Relaxed structures from a DFT study of Ag on C's site in C (Fd-3m)

They can include metastable forms, forms that only their symmetry keeps from distorting, and reference structures, such as a clean host or a free molecule. Many lattices were held, and may come from another functional. Learned potentials proposed many of the starting structures, and made any amorphous part.

A supercell with the defect (1 Ag and 215 C atoms, net moment 1 μB), relaxed in HSE06:
216
Lattice="0 0 10.6793 0 -10.6793 0 10.6793 0 0" pbc="T T T"
C 4.229 -6.898 0.223
C 2.022 -4.692 0.248
C 0.441 -10.238 0.445
C 4.008 -10.24 0.442
C 7.574 -10.244 0.444
C 2.227 -8.466 0.447
C 5.827 -8.497 0.441
C 9.341 -8.459 0.444
C 0.434 -6.673 0.447
C 7.57 -6.677 0.442
C 5.796 -4.896 0.448
C 9.34 -4.892 0.443
C 0.405 -3.075 0.444
C 4.003 -3.103 0.447
C 7.568 -3.111 0.444
C 2.222 -1.33 0.443
C 5.789 -1.332 0.444
C 9.336 -1.326 0.445
C 3.115 -9.352 1.335
C 6.695 -9.365 1.333
C 10.215 -9.363 1.337
C 4.941 -7.611 1.317
C 8.455 -7.567 1.335
Ag 3.131 -5.8 1.316
C 6.682 -5.785 1.335
C 10.227 -5.784 1.335
C 1.29 -3.96 1.315
C 8.454 -4.002 1.335
C 3.114 -2.218 1.335
C 6.693 -2.206 1.337
C 10.214 -2.205 1.333
C 1.332 -0.445 1.335
C 4.897 -0.445 1.335
C 8.455 -0.445 1.335
C 1.292 -7.606 1.355
C 4.936 -3.961 1.355
C 2.222 -10.239 2.227
C 5.79 -10.238 2.225
C 9.336 -10.243 2.226
C 0.406 -8.493 2.228
C 4.003 -8.466 2.223
C 7.569 -8.459 2.225
C 5.796 -6.673 2.224
C 9.34 -6.677 2.227
C 0.434 -4.896 2.223
C 7.569 -4.892 2.227
C 2.226 -3.104 2.223
C 5.823 -3.076 2.228
C 9.341 -3.11 2.225
C 0.441 -1.331 2.225
C 4.007 -1.33 2.227
C 7.573 -1.327 2.226
C 2.025 -6.871 2.425
C 4.201 -4.694 2.425
C 1.327 -9.36 3.123
C 4.895 -9.347 3.115
C 8.452 -9.348 3.118
C 6.678 -7.565 3.115
C 10.218 -7.572 3.124
C 8.454 -5.785 3.118
C 6.691 -3.996 3.123
C 10.232 -4.004 3.115
C 1.334 -2.222 3.115
C 4.902 -2.208 3.124
C 8.457 -2.221 3.118
C 3.115 -0.445 3.118
C 6.678 -0.443 3.118
C 10.231 -0.447 3.118
C 3.094 -7.606 3.158
C 1.292 -5.805 3.158
C 4.936 -5.764 3.158
C 3.135 -3.962 3.158
C 0.44 -10.242 4.01
C 4.005 -10.238 4.009
C 7.564 -10.234 4.006
C 2.222 -8.493 4.043
C 5.784 -8.454 4.004
C 9.337 -8.46 4.01
C 0.406 -6.676 4.044
C 4.003 -6.673 4.016
C 7.568 -6.675 4.009
C 2.227 -4.896 4.015
C 5.823 -4.892 4.043
C 9.341 -4.894 4.009
C 0.446 -3.115 4.004
C 4.006 -3.076 4.044
C 7.572 -3.11 4.01
C 2.224 -1.332 4.009
C 5.79 -1.328 4.01
C 9.345 -1.336 4.006
C 3.113 -9.363 4.914
C 6.675 -9.344 4.895
C 10.232 -9.347 4.898
C 1.326 -7.572 4.911
C 4.895 -7.565 4.897
C 8.452 -7.567 4.898
C 3.115 -5.784 4.902
C 6.693 -5.783 4.914
C 10.215 -5.787 4.914
C 1.334 -4.004 4.897
C 4.902 -3.996 4.911
C 8.457 -4.002 4.898
C 3.117 -2.206 4.914
C 6.677 -2.222 4.898
C 10.235 -2.225 4.895
C 1.332 -0.447 4.898
C 4.897 -0.443 4.898
C 8.454 -0.445 4.896
C 2.224 -10.243 5.793
C 5.786 -10.234 5.784
C 9.343 -10.236 5.786
C 0.44 -8.459 5.792
C 4.006 -8.459 5.788
C 7.565 -8.456 5.784
C 2.222 -6.677 5.789
C 5.789 -6.675 5.788
C 9.336 -6.675 5.793
C 0.441 -4.894 5.788
C 4.007 -4.892 5.789
C 7.573 -4.894 5.793
C 2.224 -3.11 5.788
C 5.79 -3.11 5.792
C 9.345 -3.113 5.784
C 0.444 -1.335 5.784
C 4.005 -1.327 5.793
C 7.566 -1.334 5.786
C 1.332 -9.348 6.677
C 4.898 -9.348 6.672
C 8.455 -9.346 6.674
C 3.115 -7.567 6.674
C 6.678 -7.567 6.672
C 10.231 -7.567 6.677
C 1.332 -5.785 6.675
C 4.897 -5.785 6.674
C 8.455 -5.785 6.674
C 3.115 -4.002 6.675
C 6.678 -4.002 6.677
C 10.231 -4.002 6.672
C 1.332 -2.221 6.672
C 4.897 -2.221 6.677
C 8.454 -2.224 6.675
C 3.115 -0.445 6.674
C 6.676 -0.445 6.674
C 10.233 -0.445 6.675
C 0.444 -10.234 7.565
C 4.006 -10.243 7.555
C 7.566 -10.236 7.563
C 2.224 -8.459 7.561
C 5.79 -8.46 7.556
C 9.345 -8.456 7.565
C 0.441 -6.675 7.561
C 4.008 -6.677 7.559
C 7.574 -6.675 7.555
C 2.222 -4.892 7.56
C 5.789 -4.894 7.561
C 9.336 -4.894 7.556
C 0.44 -3.11 7.557
C 4.005 -3.111 7.561
C 7.564 -3.113 7.565
C 2.224 -1.327 7.556
C 5.786 -1.336 7.565
C 9.343 -1.334 7.563
C 3.117 -9.365 8.434
C 4.904 -7.574 8.436
C 3.115 -5.785 8.447
C 6.695 -5.786 8.434
C 10.215 -5.783 8.436
C 1.326 -3.996 8.438
C 3.113 -2.206 8.436
C 6.678 -9.348 8.451
C 10.235 -9.344 8.454
C 1.335 -7.565 8.452
C 8.457 -7.567 8.451
C 4.895 -4.004 8.452
C 8.452 -4.002 8.451
C 6.674 -2.225 8.454
C 10.231 -2.222 8.452
C 1.332 -0.443 8.451
C 4.898 -0.448 8.451
C 8.455 -0.445 8.453
C 2.224 -10.238 9.34
C 5.791 -10.243 9.338
C 9.345 -10.234 9.343
C 0.446 -8.454 9.345
C 4.009 -8.496 9.303
C 7.573 -8.46 9.339
C 2.227 -6.672 9.333
C 5.826 -6.678 9.303
C 9.341 -6.675 9.34
C 0.406 -4.892 9.306
C 4.002 -4.896 9.333
C 7.568 -4.894 9.34
C 2.222 -3.076 9.306
C 5.784 -3.115 9.345
C 9.337 -3.11 9.339
C 0.44 -1.328 9.339
C 4.006 -1.332 9.34
C 7.564 -1.336 9.343
C 4.904 -9.363 10.226
C 1.334 -9.347 10.234
C 8.457 -9.348 10.232
C 3.134 -7.61 10.189
C 6.693 -7.574 10.226
C 10.232 -7.565 10.234
C 1.291 -5.764 10.193
C 4.94 -5.803 10.189
C 8.455 -5.785 10.232
C 3.094 -3.961 10.193
C 6.677 -4.004 10.234
C 10.218 -3.996 10.227
C 1.326 -2.208 10.227
C 4.895 -2.222 10.234
C 8.452 -2.221 10.232
C 3.115 -0.445 10.232
C 6.678 -0.448 10.232
C 10.231 -0.443 10.232
